Calculated properties

gaseous CoCp(CO), name: carbonyl(cyclopentadienyl)cobalt / binary-encounter-Bethe (BEB) theory on G0W0 levels//ωB97X-D3(BJ) (remark: not checked against measurements) / electron-impact total ionization cross section (TICS) at 8 eV: 0.0441 Å² / electron-impact total ionization cross section (TICS) at 10 eV: 0.664 Å² / electron-impact total ionization cross section (TICS) at 12 eV: 1.49 Å² / electron-impact total ionization cross section (TICS) at 15 eV: 3.10 Å² / electron-impact total ionization cross section (TICS) at 20 eV: 6.58 Å² / electron-impact total ionization cross section (TICS) at 30 eV: 12.1 Å²
gaseous IrCp(vtms)(CO), name: carbonyl(cyclopentadienyl)(vinyltrimethylsilane)iridium / binary-encounter-Bethe (BEB) theory on G0W0 levels//ωB97X-D3(BJ) (remark: not checked against measurements) / electron-impact total ionization cross section (TICS) at 8 eV: 0.111 Å² / electron-impact total ionization cross section (TICS) at 10 eV: 1.22 Å² / electron-impact total ionization cross section (TICS) at 12 eV: 3.41 Å² / electron-impact total ionization cross section (TICS) at 15 eV: 7.83 Å² / electron-impact total ionization cross section (TICS) at 20 eV: 16.9 Å² / electron-impact total ionization cross section (TICS) at 30 eV: 29.7 Å²
gaseous Co(CO)(NO)(py), name: carbonyl(nitrosyl)(pyridine)cobalt / binary-encounter-Bethe (BEB) theory on Hartree-Fock orbitals with an ωB97M-V threshold (remark: not checked against measurements; its ionization threshold is unsure; spin-contaminated) / electron-impact total ionization cross section (TICS) at 8 eV: 0.220 Å² / electron-impact total ionization cross section (TICS) at 10 eV: 0.642 Å² / electron-impact total ionization cross section (TICS) at 12 eV: 1.23 Å² / electron-impact total ionization cross section (TICS) at 15 eV: 2.54 Å² / electron-impact total ionization cross section (TICS) at 20 eV: 5.46 Å² / electron-impact total ionization cross section (TICS) at 30 eV: 11.0 Å²
gaseous GaHMe, name: hydrido(methyl)gallium / binary-encounter-Bethe (BEB) theory on G0W0 levels//ωB97X-D3(BJ) (remark: not checked against measurements) / electron-impact total ionization cross section (TICS) at 8 eV: 0.0767 Å² / electron-impact total ionization cross section (TICS) at 10 eV: 0.403 Å² / electron-impact total ionization cross section (TICS) at 12 eV: 0.872 Å² / electron-impact total ionization cross section (TICS) at 15 eV: 1.71 Å² / electron-impact total ionization cross section (TICS) at 20 eV: 3.43 Å² / electron-impact total ionization cross section (TICS) at 30 eV: 5.56 Å²
gaseous TiCl2(NMe2), name: dichloro(dimethylamido)titanium / binary-encounter-Bethe (BEB) theory on Hartree-Fock orbitals with an ωB97M-V threshold (remark: not checked against measurements; its ionization threshold is unsure) / electron-impact total ionization cross section (TICS) at 8 eV: 0.00265 Å² / electron-impact total ionization cross section (TICS) at 10 eV: 0.146 Å²
gaseous Ga(SiH3), name: (silyl)gallium / binary-encounter-Bethe (BEB) theory on G0W0 levels//ωB97X-D3(BJ) (remark: not checked against measurements) / electron-impact total ionization cross section (TICS) at 8 eV: 0.0971 Å² / electron-impact total ionization cross section (TICS) at 10 eV: 0.801 Å² / electron-impact total ionization cross section (TICS) at 12 eV: 1.42 Å² / electron-impact total ionization cross section (TICS) at 15 eV: 3.06 Å² / electron-impact total ionization cross section (TICS) at 20 eV: 5.34 Å² / electron-impact total ionization cross section (TICS) at 30 eV: 7.85 Å²
gaseous PH(NEtMe)2, name: bis(ethylmethylamino)phosphine / binary-encounter-Bethe (BEB) theory on Hartree-Fock orbitals with an ωB97M-V threshold (remark: not checked against measurements) / electron-impact total ionization cross section (TICS) at 8 eV: 0.00269 Å² / electron-impact total ionization cross section (TICS) at 10 eV: 0.490 Å² / electron-impact total ionization cross section (TICS) at 12 eV: 1.37 Å² / electron-impact total ionization cross section (TICS) at 15 eV: 3.21 Å² / electron-impact total ionization cross section (TICS) at 20 eV: 8.23 Å² / electron-impact total ionization cross section (TICS) at 30 eV: 16.0 Å²
gaseous GaEtCl, name: chloro(ethyl)gallium / binary-encounter-Bethe (BEB) theory on G0W0 levels//ωB97X-D3(BJ) (remark: not checked against measurements) / electron-impact total ionization cross section (TICS) at 8 eV: 0.00206 Å² / electron-impact total ionization cross section (TICS) at 10 eV: 0.249 Å² / electron-impact total ionization cross section (TICS) at 12 eV: 0.755 Å² / electron-impact total ionization cross section (TICS) at 15 eV: 2.36 Å² / electron-impact total ionization cross section (TICS) at 20 eV: 5.42 Å² / electron-impact total ionization cross section (TICS) at 30 eV: 9.40 Å²
gaseous RuCpH(CO), name: carbonyl(cyclopentadienyl)hydridoruthenium / binary-encounter-Bethe (BEB) theory on G0W0 levels//ωB97X-D3(BJ) (remark: not checked against measurements) / electron-impact total ionization cross section (TICS) at 8 eV: 0.0543 Å² / electron-impact total ionization cross section (TICS) at 10 eV: 0.832 Å² / electron-impact total ionization cross section (TICS) at 12 eV: 2.23 Å² / electron-impact total ionization cross section (TICS) at 15 eV: 4.56 Å² / electron-impact total ionization cross section (TICS) at 20 eV: 9.13 Å² / electron-impact total ionization cross section (TICS) at 30 eV: 15.6 Å²
gaseous Si(NMe2)4, name: tetrakis(dimethylamino)silane / binary-encounter-Bethe (BEB) theory on G0W0 levels//ωB97X-D3(BJ) (remark: not checked against measurements) / electron-impact total ionization cross section (TICS) at 8 eV: 0.00203 Å² / electron-impact total ionization cross section (TICS) at 10 eV: 1.11 Å² / electron-impact total ionization cross section (TICS) at 12 eV: 2.44 Å² / electron-impact total ionization cross section (TICS) at 15 eV: 5.89 Å² / electron-impact total ionization cross section (TICS) at 20 eV: 14.3 Å² / electron-impact total ionization cross section (TICS) at 30 eV: 26.5 Å²
gaseous ZrMeCl, name: chloro(methyl)zirconium / binary-encounter-Bethe (BEB) theory on G0W0 levels//ωB97X-D3(BJ) (remark: not checked against measurements; a ground state's spin is unsure) / electron-impact total ionization cross section (TICS) at 8 eV: 0.308 Å² / electron-impact total ionization cross section (TICS) at 10 eV: 1.01 Å² / electron-impact total ionization cross section (TICS) at 12 eV: 1.94 Å² / electron-impact total ionization cross section (TICS) at 15 eV: 4.03 Å² / electron-impact total ionization cross section (TICS) at 20 eV: 7.10 Å² / electron-impact total ionization cross section (TICS) at 30 eV: 10.6 Å²
gaseous Ni(C2H4)(CO)3, name: tricarbonyl(ethylene)nickel / binary-encounter-Bethe (BEB) theory on G0W0 levels//ωB97X-D3(BJ) (remark: not checked against measurements) / electron-impact total ionization cross section (TICS) at 8 eV: 0.00568 Å² / electron-impact total ionization cross section (TICS) at 10 eV: 0.442 Å² / electron-impact total ionization cross section (TICS) at 12 eV: 1.03 Å² / electron-impact total ionization cross section (TICS) at 15 eV: 2.06 Å² / electron-impact total ionization cross section (TICS) at 20 eV: 5.16 Å² / electron-impact total ionization cross section (TICS) at 30 eV: 10.7 Å²